DFT results

AlCuSr in P4/nmm / r2SCAN meta-GGA / L* (CIELAB colour): 85 / CIELAB a* (+ red, − green): 0.00 / b*: 8 / chroma C*: 8
MnYbFrSe3 in Cmcm / r2SCAN+rVV10 / principal component of the electric field gradient at the francium site: 16.2 ×10²¹ V/m² / francium electric field gradient (EFG) asymmetry parameter: 0.27 / principal component of the electric field gradient at the manganese site: -4.21 ×10²¹ V/m² / manganese electric field gradient (EFG) asymmetry parameter: 0.13 / modulus of the manganese nuclear quadrupole coupling e²Qq/h: 33.6 MHz / highest nuclear quadrupole resonance frequency of manganese: 10.0 MHz
Sr6Sb3P in P21/c / r2SCAN+rVV10 / pressure derivative of the band gap: 33.4 meV/GPa / calculated volumetric deformation potential of the energy gap: -1.03 eV / calculated hydrostatic deformation potential of the lowest direct gap (dE/d ln V): -1.03 eV / hydrostatic bulk modulus: 30.8 GPa
CrFr2Se2 in Ibam / r2SCAN+rVV10 / enthalpy of formation: -1.05 eV per atom
CaFr2I2Cl2 in I4/mmm / r2SCAN+rVV10 / CBM effective mass: 0.33 m₀
Ni3Zn2In in P4/mmm / r2SCAN meta-GGA / plasma frequency ωp: 5.73 eV / Fermi-surface rms average of vF: 5.33 ×10⁵ m/s / bulk resistivity × electron mean free path: 8.65 ×10⁻¹⁶ Ω m² / smallest principal plasma frequency: 5.64 eV / ωp,max: 5.89 eV / best-axis ρλ: 8.11 ×10⁻¹⁶ Ω m²
Ag2TeSeS2 in Cc / r2SCAN meta-GGA / electron effective mass at 4° from [10−1]: 0.37 m₀ / me* along b: 0.39 m₀ / electron effective mass at 5° from [101]: 1.7 m₀
Cu2AgSbSe4 in I-42m / r2SCAN meta-GGA / NN Cu–Se separation: 2.41 Å / NN Sb–Se separation: 2.58 Å / NN Ag–Se separation: 2.64 Å
Co2CrTi3P6O24 in R3 / r2SCAN+U / fractional change in magnetic moment per fractional change in volume: 0.03 / hydrostatic bulk modulus: 143 GPa
YMgSn in I4/mmm / r2SCAN meta-GGA / principal component of the electric field gradient at the tin site: 6.48 ×10²¹ V/m² / tin electric field gradient (EFG) asymmetry parameter: 0.00
Zn4Na3F12 in Im-3 / r2SCAN meta-GGA / local magnetic moment on Zn: 0.09 Bohr magnetons / local magnetic moment on F: 0.05 Bohr magnetons
TiZrPb2O6 in R3 / HSE06 hybrid DFT / calculated band gap: 3.91 eV
Hg2BiLiS4 in I-42m / r2SCAN+rVV10 / number of electrons in occupied 6s states per Bi atom: 2.0 / barycentre of the filled part of the Bi 6s band referenced to the valence band edge Ev: -10.43 eV / number of electrons in occupied 6p states per Bi atom: 2.2 / number of electrons in occupied 5d states per Hg atom: 9.9 / barycentre of the filled part of the Hg 5d band referenced to the valence band edge Ev: -6.66 eV / number of electrons in occupied 3p states per S atom: 4.9
Cs3K3CoF8 in C2/m / r2SCAN+U / local magnetic moment on Co: 2.67 Bohr magnetons
CrAlRbF6 in Imma / r2SCAN+U / net magnetic moment μ: 0.44 Bohr magnetons per atom
Sc8PSe4S3 in R-3m / r2SCAN meta-GGA / enthalpy of formation: -1.95 eV per atom